Computed values

formula & space group & system & functional & remark & result \\
\hline
Ru3 Ti5 & P4/mmm & - & PET-OMat-S (machine-learned potential) & - & polycrystalline shear modulus in the Voigt-Reuss-Hill approximation 83.40 GPa; Young's modulus (Voigt–Reuss–Hill average) 214.8 GPa; elastic stiffness constant C$_{11}$ 321.2 GPa; elastic stiffness constant C$_{12}$ 92.21 GPa; elastic stiffness constant C$_{13}$ 102.0 GPa; elastic stiffness constant C$_{33}$ 282.6 GPa \\
Ag1 Pd1 Sr2 & P4/mmm & - & vdW-DF3-opt1 & - & N(E) within ~0.2 eV of E$_F$ 0.496 states/eV per atom; Fermi velocity averaged over the Fermi surface 5.683 10⁵ m/s \\
Al3 B2 Ga1 N6 & P3m1 & - & PBEsol & doubtful & effective mass of electrons 0.38 m_e \\
Nb1 Ni3 & R-3m & - & SevenNet-l3i5 (machine-learned potential) & - & lowest q = 0 optical phonon frequency ν$_{opt}$ (minus sign if imaginary) 86.20 1/cm \\
Li1 Nb1 Rh1 Tl1 & F-43m & - & vdW-DF-C09 & - & elastic stiffness constant C$_{44}$ 65.11 GPa; Poisson's ratio ν$_H$ in the Hill approximation 0.337; longitudinal wave velocity of the polycrystalline aggregate 4.512 km/s; transverse acoustic velocity v$_T$ in polycrystalline form 2.236 km/s; Debye temperature from elastic wave velocities 296.5 K \\
Ca1 I1 P1 Zr1 & R3m & - & HSE06 & - & calculated band gap 0.00 eV \\
Al1 In1 S2 Se1 & Cmc2$_1$ & +3% biaxial strain in the (010) plane, other dimensions held & DD-r2SCANH & - & calculated band gap 2.73 eV \\
Cd1 Hg1 Mg4 Se8 Sn2 & Pm & - & r²SCAN & - & effective mass of electrons 0.28 m_e \\
Co10 Cu1 Ru1 & Cm & - & PET-OMat-S (machine-learned potential) & - & bulk modulus 166 GPa \\
Cs1 K1 Li1 Sb1 & P2$_1$/m & - & PBEsol & - & calculated band gap 1.06 eV \\
C4 Mo1 Ti2 W1 & C2/m & - & PBEsol & - & lowest q = 0 optical phonon frequency ν$_{opt}$ (minus sign if imaginary) 134.5 1/cm \\
O & P4$_1$2$_1$2 & at 2 GPa & HSE06+D3(BJ) & - & highest spin moment of any atom 0.836 μ_B \\